Computed values

PBEsol Born charges gives the cell's unreacted Si-H bonds (8, held in place) around the step SiH2Cl2(g) → SiH2Cl* + Cl* (at two bonded surface atoms (bare Si and bare Si)) on H-terminated Si(110) (apart from the reaction site) (1.3 nm² surface cell) (remark: not checked against measurements; rough, from few k-points) a ΣI_IR of their stretches (before the step, E ∥ surface normal) of 60 km/mol.